Simulation summary

Compound; Theory; Shortest distance to an Co atom at the transition state of the lowest-barrier hop [Å]; h_TS of the easiest hop (zero at the clean surface's outermost atom) [Å]; QTAIM (Bader) charge at the saddle point of the lowest-barrier hop [e]; Magnitude of the adatom's Hirshfeld magnetic moment (spin only) at the easiest hop's transition state [μ_B]
Nb/Co(0001) (single adatom); RPBE; 2.23; 1.75; 0.68; 1.08